crystal, symmetry, case, method, result, observed
ScInGa2O6, P-3m1, -, SevenNet-0 (machine-learned potential), elastic constant C44 86.82 GPa; Poisson's ratio (Hill average) 0.316; longitudinal speed of sound in a polycrystal 6.825 km/s; transverse speed of sound in a polycrystal 3.538 km/s; elastic Debye temperature 519.9 K, -
GaInS2, #187, -, PET-OMat-S+D3(BJ) (machine-learned potential), elastic constant C44 15.06 GPa; Poisson's ratio (Hill average) 0.230, -
CdPtMg2, #194, -, PET-OMAD-S (machine-learned potential), elastic constant C44 17.79 GPa, -
Mg3Cd, Pm-3m, on the lattice of Mg3Tm, DFT-PBEsol, elastic constant C44 9.58 GPa; Poisson's ratio (Hill average) 0.289; longitudinal speed of sound in a polycrystal 3.153 km/s; transverse speed of sound in a polycrystal 1.716 km/s; elastic Debye temperature 194.0 K, unstrained Mg3Cd (P63/mmc): Debye temperature = 290 K
Pb4C3Ge, #115, -, PET-OMAD-S (machine-learned potential), elastic constant C44 39.07 GPa; Poisson's ratio (Hill average) 0.309; longitudinal speed of sound in a polycrystal 3.459 km/s; transverse speed of sound in a polycrystal 1.818 km/s; elastic Debye temperature 218.7 K, -
In4PAs3, #121, -, DFT-PBE, elastic constant C44 35.16 GPa; Poisson's ratio (Hill average) 0.279; Vickers hardness (empirical estimate) 4.008 GPa; longitudinal speed of sound in a polycrystal 4.096 km/s; transverse speed of sound in a polycrystal 2.270 km/s; elastic Debye temperature 245.6 K, -
Sr6CN2Te, #123, -, PET-OMAD-S (machine-learned potential), elastic constant C44 25.78 GPa, -
SnAl2PbO6, #123, -, MACE-MPA-0 (machine-learned potential), elastic constant C44 47.83 GPa, -